| Formula | Space group | Method | Spin-Hall conductivity (SHC) at the HSE06 level [ħ/e S/cm] | HSE06 spin Hall conductivity with spin polarization parallel to the spin current [ħ/e S/cm] |
|---|---|---|---|---|
| trigonal Bi2Cd2Ba | No. 164 | HSE06, intrinsic part, bands filled at 300 K | 179 | 127 |
| trigonal Bi2Hg2Ba | No. 164 | HSE06, intrinsic part, bands filled at 300 K | 294 | 147 |
| tetragonal GaCu2Pt2 | No. 139 | HSE06, intrinsic part, bands filled at 300 K | 391 | 167 |
| tetragonal Al2ZnIr3 | No. 123 | HSE06, intrinsic part, bands filled at 300 K | 76 | 38 |